Calculated properties

GGA-PBE gives a 2D sheet of GeTaVS6 (uniaxial strain of +6% in the sheet plane, transverse to the shortest primitive vector, no Poisson relaxation) an E_strained − E_unstrained of 24.42 meV/atom and a uniaxial stress as force per unit width (positive for tension) of 3.524 N/m.
GGA-PBEsol gives ScTe (P63/mmc) (+2% strain applied along the [0001] axis) an E_strained − E_unstrained of 1.434 meV/atom and a stress along the uniaxial loading direction (positive for tension) of 1.039 GPa.
GGA-PBE gives AgIn (P-6m2) ((0001) in-plane biaxial strain of +3%) a volume per atom of 22 Å^3/atom.
GGA-PBEsol predicts that HFeSe2 (Cmcm) has an electronic DOS in a window of about ±0.2 eV centered on the Fermi energy of 0.718 states/eV per atom, a spin polarisation of the electronic states near the Fermi level of -20.26 % and a maximum local spin moment of 0.543 μ_B.
GGA-PBE gives Fe7Co (P2/m) (-0.8% biaxial strain in the (100) plane) a longest Co–neighbour distance in the first coordination sphere of 2.477 angstrom and an out-of-plane strain normal to (100) of 0.655 %.
GGA-PBEsol gives HfGe (Fm-3m) a unit-cell edge length a of 5.380 angstrom, a mass density of 10.71 g/cc and an average nearest-neighbor distance ⟨d_NN⟩ of 2.690 angstrom.
GGA-PBEsol gives CdCo3O4 (Pm-3m) (remark: not the ground state) a mass density of 7.119 g/cc, an average nearest-neighbor distance ⟨d_NN⟩ of 2.176 angstrom, a unit-cell edge length a of 4.351 angstrom and an average Co-site bond length (6 nearest neighbors) of 2.176 angstrom.
MACE-MPA-0 (machine-learned potential) gives Rb2KVO8 (I-42m) a frequency of the lowest Γ-point optical mode (negative values denote imaginary frequencies) of 33.39 cm⁻¹.